{"compound": "bcc Mo Σ5 (310)[001] symmetrical tilt grain boundary containing Cl", "system": "substituted for Mo, areal solute concentration 6.37 atoms/nm²", "method": "LAK + Landauer transport", "remark": "the same calculation in r2SCAN missed its lab check on pure metals' clean boundaries; the solute changed the boundary's structure; may not be converged", "impurity-induced excess boundary resistance (resistance × area) [fΩ m²]": 0.805, "areal resistance [fΩ m²]": 1.51, "mean electron reflection probability [%]": 64.1, "Landauer conductance per unit area [×10¹⁵ S/m²]": 0.4252}
{"compound": "P at the (10-11)[1-210] symmetric tilt grain boundary in hcp Ru", "system": "substituting for Ru, 7.6 solute atoms per nm²", "method": "LAK + Landauer transport", "remark": "the same calculation in r2SCAN missed its lab check on pure metals' clean boundaries; may not be converged", "impurity-induced excess boundary resistance (resistance × area) [fΩ m²]": 0.369, "areal resistance [fΩ m²]": 0.657, "mean electron reflection probability [%]": 51.6, "Landauer conductance per unit area [×10¹⁵ S/m²]": 0.7862}
{"compound": "B at the symmetric Σ9 (221)[1-10] tilt GB in Cu (fcc)", "system": "at interstitial sites, 2.61 atoms nm⁻² of solute", "method": "LAK + Landauer transport", "remark": "the same calculation in r2SCAN missed its lab check on pure metals' clean boundaries; may not be converged", "impurity-induced excess boundary resistance (resistance × area) [fΩ m²]": 0.018, "areal resistance [fΩ m²]": 0.273, "mean electron reflection probability [%]": 23.7, "Landauer conductance per unit area [×10¹⁵ S/m²]": 0.8682}
{"compound": "Ti-doped Σ5 (210)[001] symmetric tilt grain boundary in fcc Rh", "system": "substituted for Rh, areal solute concentration 1.24 atoms/nm²", "method": "PBEsol + Landauer transport", "remark": "the same calculation in r2SCAN missed its lab check on pure metals' clean boundaries; may not be converged", "impurity-induced excess boundary resistance (resistance × area) [fΩ m²]": 0.060, "areal resistance [fΩ m²]": 0.377, "mean electron reflection probability [%]": 46.9, "Landauer conductance per unit area [×10¹⁵ S/m²]": 1.243}
{"compound": "CsCl-type RuAl Σ9 (221)[1-10] symmetric tilt grain boundary with interstitial F", "system": "number of solute atoms per unit GB area = 3.75 nm⁻²", "method": "r²SCAN + Landauer transport", "remark": "this method missed its lab check on pure metals' clean boundaries; may not be converged", "impurity-induced excess boundary resistance (resistance × area) [fΩ m²]": 0.496, "areal resistance [fΩ m²]": 1.35, "mean electron reflection probability [%]": 65.0, "Landauer conductance per unit area [×10¹⁵ S/m²]": 0.4827}
{"compound": "interstitial F at the Σ7 (321)[-111] symmetric tilt grain boundary in CsCl-type NiAl", "system": "3.26 solute atoms per nm²", "method": "PBEsol + Landauer transport", "remark": "the same calculation in r2SCAN missed its lab check on pure metals' clean boundaries; the solute changed the boundary's structure; may not be converged", "impurity-induced excess boundary resistance (resistance × area) [fΩ m²]": 0.23, "areal resistance [fΩ m²]": 0.939, "mean electron reflection probability [%]": 49.7, "Landauer conductance per unit area [×10¹⁵ S/m²]": 0.5285}